DFT results

DFT (r2SCAN) run on HfZrO4 in Pc, O vacancy adjacent to a Si-on-Hf substitution, polar orthorhombic phase, Hf and Zr in alternate (001) planes, charge 0, on the O site with 2 Hf at 2.04 to 2.13 Å and 1 Zr at 2.17 Å (remark: such values missed their lab check) finished: initial-state O 1s binding-energy shift from the perfect crystal (one atom 2.1 Å from the defect's centre) = 0.57 eV, initial-state O 1s binding-energy shift from the perfect crystal (one atom 2.2 Å from the defect's centre) = 0.54 eV, initial-state O 1s binding-energy shift from the perfect crystal (one atom 2.4 Å from the defect's centre) = 0.93 eV, initial-state O 1s binding-energy shift from the perfect crystal (one atom 2.5 Å from the defect's centre) = -0.54 eV, initial-state O 1s binding-energy shift from the perfect crystal (one atom 2.6 Å from the defect's centre) = -0.47 eV, initial-state O 1s binding-energy shift from the perfect crystal (one atom 3.0 Å from the defect's centre) = 0.18 eV